First-principles data

r²SCAN run on ZrCoGa2 (I4mm) finished: number of electrons in occupied 4p states per Ga atom = 2.3, band center ε_4p − E_F of occupied Ga states = -3.40 eV
r²SCAN run on BaAg(CO3)2 (C2/c) finished: number of electrons in occupied 4d states per Ag atom = 9.5, occupied Ag 4d band centre relative to the VBM = -2.63 eV, number of electrons in occupied 5p states per Ba atom = 6.0, occupied Ba 5p band centre relative to the VBM = -10.58 eV, number of electrons in occupied 2p states per C atom = 1.4, occupied C 2p band centre relative to the VBM = -6.18 eV
r2SCAN+U run on TlMnAlF6 (Imma) finished: number of electrons in occupied 3p states per Al atom = 0.5, occupied Al 3p band centre relative to the VBM = -6.12 eV, number of electrons in occupied 2p states per F atom = 5.7, occupied F 2p band centre relative to the VBM = -4.59 eV
r²SCAN run on La5PdCu2 (I4/mcm) finished: number of electrons in occupied 5d states per La atom = 2.3, band center ε_5d − E_F of occupied La states = -1.47 eV, number of electrons in occupied 4f states per La atom = 0.1, band center ε_4f − E_F of occupied La states = -1.37 eV, number of electrons in occupied 4d states per Pd atom = 9.2, band center ε_4d − E_F of occupied Pd states = -3.33 eV
r²SCAN run on Zr2TiNi4P4 (Pm) finished: number of electrons in occupied 3p states per P atom = 3.8, band center ε_3p − E_F of occupied P states = -4.64 eV
r²SCAN run on NbZn3Al3 (R-3m) finished: number of electrons in occupied 4d states per Nb atom = 5.1, band center ε_4d − E_F of occupied Nb states = -2.32 eV, number of electrons in occupied 3d states per Zn atom = 10, band center ε_3d − E_F of occupied Zn states = -7.66 eV, number of electrons in occupied 3p states per Al atom = 2.4, band center ε_3p − E_F of occupied Al states = -3.89 eV
r²SCAN run on Ba6RhPdAu2 (R3) finished: number of electrons in occupied 5p states per Ba atom = 6.0, band center ε_5p − E_F of occupied Ba states = -14.10 eV, number of electrons in occupied 4d states per Rh atom = 9.1, band center ε_4d − E_F of occupied Rh states = -1.61 eV, number of electrons in occupied 4d states per Pd atom = 9.7, band center ε_4d − E_F of occupied Pd states = -2.58 eV
r²SCAN run on La6GaAl2 (Immm) finished: number of electrons in occupied 5d states per La atom = 2.2, band center ε_5d − E_F of occupied La states = -1.09 eV, number of electrons in occupied 4f states per La atom = 0.1, band center ε_4f − E_F of occupied La states = -0.68 eV, number of electrons in occupied 4s states per Ga atom = 1.3, band center ε_4s − E_F of occupied Ga states = -5.72 eV
r2SCAN+rVV10 run on C14H26Cl4Hg2N2O4P2S2 (P-1) finished: number of electrons in occupied 2p states per C atom = 3.0, occupied C 2p band centre relative to the VBM = -5.37 eV, number of electrons in occupied 3p states per P atom = 1.4, occupied P 3p band centre relative to the VBM = -6.94 eV, number of electrons in occupied 2p states per O atom = 4.6, occupied O 2p band centre relative to the VBM = -5.38 eV
r²SCAN run on CaPdAg3 (P2_1/m) finished: number of electrons in occupied 4d states per Pd atom = 9.6, band center ε_4d − E_F of occupied Pd states = -2.39 eV, number of electrons in occupied 4d states per Ag atom = 9.9, band center ε_4d − E_F of occupied Ag states = -4.79 eV
r²SCAN run on Ba3Pt4Zn7 (C2/m) finished: number of electrons in occupied 5p states per Ba atom = 6.0, band center ε_5p − E_F of occupied Ba states = -13.98 eV, number of electrons in occupied 5d states per Pt atom = 9.4, band center ε_5d − E_F of occupied Pt states = -3.20 eV, number of electrons in occupied 3d states per Zn atom = 10, band center ε_3d − E_F of occupied Zn states = -7.51 eV
r²SCAN run on Ti5Si2Sb (I4/mcm) finished: number of electrons in occupied 5p states per Sb atom = 3.8, band center ε_5p − E_F of occupied Sb states = -3.62 eV
r²SCAN run on CaNbGe3 (P6_3/mmc) finished: number of electrons in occupied 4d states per Nb atom = 4.4, band center ε_4d − E_F of occupied Nb states = -2.51 eV, number of electrons in occupied 4s states per Ge atom = 1.4, band center ε_4s − E_F of occupied Ge states = -8.81 eV, number of electrons in occupied 4p states per Ge atom = 3.0, band center ε_4p − E_F of occupied Ge states = -3.01 eV
r²SCAN run on LiLa4AuO8 (Cmmm) finished: number of electrons in occupied 5d states per La atom = 1.2, occupied La 5d band centre relative to the VBM = -2.01 eV, number of electrons in occupied 4f states per La atom = 0.2, occupied La 4f band centre relative to the VBM = -1.07 eV, number of electrons in occupied 5d states per Au atom = 8.7, occupied Au 5d band centre relative to the VBM = -4.33 eV
r2SCAN+rVV10 run on FrPtSb (P21/c) finished: number of electrons in occupied 5d states per Pt atom = 9.2, band center ε_5d − E_F of occupied Pt states = -2.87 eV, number of electrons in occupied 5s states per Sb atom = 1.7, band center ε_5s − E_F of occupied Sb states = -9.36 eV, number of electrons in occupied 5p states per Sb atom = 3.7, band center ε_5p − E_F of occupied Sb states = -2.62 eV
r2SCAN+rVV10 run on C2H8N4O4Se (P-1) finished: number of electrons in occupied 2p states per C atom = 1.8, occupied C 2p band centre relative to the VBM = -6.49 eV, number of electrons in occupied 1s states per H atom = 0.5, occupied H 1s band centre relative to the VBM = -7.64 eV, number of electrons in occupied 2p states per O atom = 4.9, occupied O 2p band centre relative to the VBM = -2.70 eV
r²SCAN run on NbRuSn (P-62m) finished: number of electrons in occupied 4d states per Nb atom = 4.2, band center ε_4d − E_F of occupied Nb states = -2.58 eV, number of electrons in occupied 4d states per Ru atom = 7.4, band center ε_4d − E_F of occupied Ru states = -2.62 eV, number of electrons in occupied 5s states per Sn atom = 1.2, band center ε_5s − E_F of occupied Sn states = -8.77 eV
r²SCAN run on LaRhSn2 (Cmcm) finished: number of electrons in occupied 5d states per La atom = 2.1, band center ε_5d − E_F of occupied La states = -2.12 eV, number of electrons in occupied 4f states per La atom = 0.2, band center ε_4f − E_F of occupied La states = -1.50 eV, number of electrons in occupied 4d states per Rh atom = 8.5, band center ε_4d − E_F of occupied Rh states = -2.43 eV
r²SCAN run on L12 YPd3 finished: number of electrons in occupied 4d states per Y atom = 2.0, band center ε_4d − E_F of occupied Y states = -2.76 eV, number of electrons in occupied 4d states per Pd atom = 9.4, band center ε_4d − E_F of occupied Pd states = -2.55 eV
r2SCAN+U run on SrBi4Cu3O12 (Im-3) finished: number of electrons in occupied 2p states per O atom = 5.0, band center ε_2p − E_F of occupied O states = -3.66 eV
r²SCAN run on RuB (P-6m2) finished: number of electrons in occupied 4d states per Ru atom = 7.1, band center ε_4d − E_F of occupied Ru states = -3.64 eV, number of electrons in occupied 2p states per B atom = 2.2, band center ε_2p − E_F of occupied B states = -4.33 eV
r²SCAN run on Sr2ZnCoO2S2 (P3m1) finished: number of electrons in occupied 3p states per S atom = 5.2, occupied S 3p band centre relative to the VBM = -3.09 eV
r2SCAN+rVV10 run on Ba6N3ClF2 (P-3m1) finished: number of electrons in occupied 5p states per Ba atom = 5.9, occupied Ba 5p band centre relative to the VBM = -12.50 eV, number of electrons in occupied 2p states per N atom = 4.7, occupied N 2p band centre relative to the VBM = -0.42 eV, number of electrons in occupied 3p states per Cl atom = 5.7, occupied Cl 3p band centre relative to the VBM = -4.60 eV
r2SCAN+U run on BaVOF4 (Fdd2) finished: number of electrons in occupied 5p states per Ba atom = 5.9, occupied Ba 5p band centre relative to the VBM = -11.38 eV, number of electrons in occupied 3d states per V atom = 2.9, occupied V 3d band centre relative to the VBM = -3.44 eV, number of electrons in occupied 2p states per O atom = 4.7, occupied O 2p band centre relative to the VBM = -3.27 eV